First-principles data

According to HSE06 + Boltzmann transport with a constant mean free path, Ca<sub>5</sub>Pd<sub>2</sub> [C2/c, no. 15] (r2SCAN-relaxed structure, b < c < a) (remark: the same calculation in r2SCAN missed its lab check) has an ordinary weak-field Hall coefficient at 295 K (negative if electron-like) (averaged over directions) of -3.86 ×10⁻¹⁰ m³/C.